DFT results

formula & symmetry & system & functional & remark & result \\
\hline
Mn2GaAl & Pmmm & (110) surface, 10.9 Å film & PW91 & doubtful & density of states at the Fermi level 0.641 states/eV per atom; spin polarisation near the Fermi level -38.49 % \\
ZrTiSe4 & P2/m & - & vdW-DF-C09 & - & density of states at the Fermi level 0.189 states/eV per atom \\
PdAg2 & - & (001) film, about 9 Å thick ({110} on the underlying cubic axes), with Au for the outermost Ag & PBE & - & density of states at the Fermi level 0.310 states/eV per atom \\
nickel monosilicide & Pmmn & (0 1 0) surface plane, film thickness 8.2 Å & PBEsol & - & density of states at the Fermi level 0.263 states/eV per atom \\
HfMoP2 & Imm2 & (010) surface, 6.8 Å film & PBEsol & - & density of states at the Fermi level 0.793 states/eV per atom \\
Mn$_{3}$Pt & P6$_{3}$/mmc & (0001) surface plane, film thickness 7.9 Å & PBE & doubtful & density of states at the Fermi level 0.522 states/eV per atom \\
Al$_{2}$Si$_{2}$Y & P$\bar{3}$m1 & (11$\bar{2}$0) surface plane, film thickness 8.4 Å & PBEsol & doubtful & density of states at the Fermi level 0.596 states/eV per atom \\
rock-salt TiN & Fm-3m & (110) surface, 7.4 Å film & r2SCAN & - & density of states at the Fermi level 0.429 states/eV per atom \\
AsGaNi$_{2}$ & Pmn2$_{1}$ & (0 1 0) surface plane, film thickness 10.9 Å & vdW-DF2 & doubtful & density of states at the Fermi level 0.411 states/eV per atom \\
Al$_{2}$CuRu & P4/mmm & (1 1 0) surface plane, film thickness 4.3 Å & PBE & doubtful & density of states at the Fermi level 0.592 states/eV per atom \\
MnP-type PdSi & Pnma & (100) surface, 8.3 Å film & WC & - & density of states at the Fermi level 0.333 states/eV per atom \\
SnCuO2 & Cm & sheet, 1 layer & r2SCAN+rVV10 & - & density of states at the Fermi level 0.266 states/eV per atom \\
ordered Mg$_{0.75}$Cd$_{0.25}$ & P6$_{3}$/mmc & - & PBE & - & density of states at the Fermi level 0.393 states/eV per atom \\
indium & Im$\bar{3}$m & - & r2SCAN+SOC & - & density of states at the Fermi level 0.460 states/eV per atom; mean Fermi velocity 15.86 10⁵ m/s \\
LuS & P63/mmc & (10-10) surface, 18.8 Å film & r2SCAN & doubtful & density of states at the Fermi level 0.546 states/eV per atom \\
Co$_{2}$Ru & P$\bar{3}$m1 & (0001) surface plane, film thickness 6.1 Å & PBEsol & not the ground state; doubtful & density of states at the Fermi level 1.312 states/eV per atom \\